formula  symmetry  system  experimental value  theory  remark  result
TiIn3O6  R3, No. 146  -  -  GGA-PBE  -  maximum site-projected spin moment 0.246 Bohr magnetons; energy of mixing ΔE_mix (reference states: In2O3 and Ti2O3, both in space group R-3c) 39.64 meV atom⁻¹
MnS  R-3m, No. 166  neutral point defect V(S), 28-atom cell  -  GGA-PBEsol  -  calculated largest energy gap near the Fermi level 0.382 eV; calculated E_LUMO − E_HOMO 0.382 eV
In2GaN3  P3m1, No. 156  neutral point defect V(In) (site 3 of 4), 36-atom cell  -  PBE+D3  -  total magnetic moment per cell 3 Bohr magnetons; maximum site-projected spin moment 0.721 Bohr magnetons
CuPt-ordered In2PAs  R3m  -  -  HSEsol  -  calculated band-gap energy 0.77 eV
Al6SbAs5(10-10)  P31m, No. 157  6.1 Å film  -  HSE06@PBE  -  conduction band minimum below the vacuum level 4.25 eV
Sn2GeSi2  Imm2, No. 44  -  -  LDA  doubtful: it includes the strain energy of another functional's geometry  E_form 0.13 eV per atom
In2Al5AsSbP5  Cm, No. 8  -  -  PET-MAD-S 1.6 (machine-learned potential)  -  K0 68 GPa
WGeSi  I4mm  neutral Ge-on-W antisite, 27-atom cell, from the pure elements  -  GGA-PBE  doubtful: it includes the strain energy of another functional's geometry  formation energy 4.14 eV
In6Ga2Se5S3  Pm, No. 6  point defect Br(Se) (site 1 of 5), 20% Br  -  revPBE+D3(BJ)  doubtful  total magnetic moment per cell 0.000 Bohr magnetons; maximum site-projected spin moment 0.000 Bohr magnetons
LaAgCu  P-6m2, No. 187  -  -  GGA-PBE  -  electronic density of states near the Fermi level (within about 0.2 eV) 0.705 states/eV per atom; avg. Fermi velocity vF 4.853 10⁵ m/s
SiGe(010)  Cm, No. 8  6.0 Å film, hydrogen-capped  Si0.5Ge0.5 (alloy, amorphous): optical gap 1.43 eV (film, hydrogenated a-Si,Ge:H, about 50 at.% Ge, magnetron sputtered, Tauc plot)  HSEsol  -  calculated band-gap energy 2.10 eV
PtPd2NiSiGe3  Pm  -  -  GGA-PBEsol  -  ρ_calc 9.894 g/cc; avg. NN distance rNN 2.413 Å; lattice parameter a 5.581 Å; b 3.557 Å; lattice constant c 6.024 Å; conventional unit-cell parameter β 90.16 degrees